DFT results

## loss of one H atom from adsorbed Si₂H₆ to the Mo(110) surface, leaving SiH₃SiH₂* and H*, at a (CH₃)₃CN precoverage of 2.9 per nm², 1.75 nm² of surface per periodic cell
harmonic transition-state theory on r2SCAN+rVV10//rev-vdW-DF2 results
remark: the same calculation in rev-vdW-DF2 missed its lab check on clean surfaces' barriers; the saddle is mainly another motion than the bond's breaking
log10 of the reactive sticking probability at 300 °C, assuming no blocking by the layer: -3.4

## reaction Ru(dmpd)2* → Ru(CH3C(CH)CHC(CH2)CH3)(dmpd)* + H* on Ru(0001) precovered with 10.1 H per nm², 1.59 nm² cell, dmpd: 2,4-dimethylpentadienyl
harmonic transition-state theory on rev-vdW-DF2 results
remark: this method missed its lab check on clean surfaces' barriers; the barrier may be too high, as the path starts above the reactants' lowest state; the search may have missed a lower arrangement of the layer; any barrier to entering the layer is left out; only an estimate, as no saddle converged; may be too fast, as any rise to the separated fragments isn't counted
log10 of the reactive sticking probability at 300 °C, assuming no blocking by the layer: -1.1

## breakdown of Rh(CH₂CHCH₂)₃* into Rh(CH₂CHCH₂)₂* and CH₂CHCH₂* on an Rh(111) surface carrying a preadsorbed H layer of 5.1 atoms per nm², 1.57 nm² of surface per periodic cell
harmonic transition-state theory on rev-vdW-DF2 results
remark: this method missed its lab check on clean surfaces' barriers; any barrier to entering the layer is left out; only an estimate, as no saddle converged; may be too fast, as any rise to the separated fragments isn't counted
log10 of the reactive sticking probability at 300 °C, assuming no blocking by the layer: 0.0

## reaction Cu(dmap)2* → Cu(CH3N(CH3)CH2C(CH3)O)(dmap)* + H* on Al-terminated θ-CuAl2(001) precovered with 15.9 Al per nm², 1.83 nm² cell, dmap: 1-dimethylamino-2-propoxide
harmonic transition-state theory on rev-vdW-DF2 results
remark: this method missed its lab check on clean surfaces' barriers; may be too fast, as any rise to the separated fragments isn't counted
log10 of the probability of reaction per surface impingement from the gas at 300 °C: 0.0

## reaction Al(CH3)3* → Al(CH3)2* + CH3* on Al/Ni-terminated NiAl(110) precovered with 3.7 (Cp) per nm², 1.64 nm² of surface per periodic cell
harmonic transition-state theory on rev-vdW-DF2 results
remark: this method missed its lab check on clean surfaces' barriers; the barrier may be too high, as the path starts above the reactants' lowest state; the saddle has no imaginary mode on a rigid slab; the saddle is mainly another motion than the bond's breaking; may be too fast, as any rise to the separated fragments isn't counted
log10 of the reactive sticking probability at 300 °C, assuming no blocking by the layer: -12.7